Q: What does rev-vdW-DF2 give for adsorbed AlH2(CH3) on Al/Ir-terminated IrAl(110) (remark: a bond is so stretched that an adsorbate may be little more than its pieces)?
A: The d(Al_ads–Ir_surf), shortest is 2.46 Å, the shortest Al-Al bond length at the adsorbate/surface interface is 2.83 Å, the d(H_ads–Ir_surf), shortest is 1.64 Å, the intramolecular Al–C bond length of the adsorbed species is 1.94 Å and the intramolecular C–H bond length of the adsorbed species is 1.10 Å.